ZnMgSr2N (P4/mmm) / GGA-PBEsol / mass per unit volume 3.970 g/cm3 / average distance from each atom to its closest neighbor 2.565 angstrom / unit cell dimension a 5.294 angstrom / cell length c 4.163 angstrom / average Mg-site bond length (2 nearest neighbors) 2.081 angstrom